HSE06 hybrid DFT predicts that ordered Mg₄AuCu₂Al₀.₅Ga₀.₅ (P2/m) (remark: doubtful: the cell and its end members may not have kept one structure) has a mixing energy relative to Mg₄AuCu₂Ga and Mg₄AuCu₂Al in the R-3m structure of -0.389 meV/atom.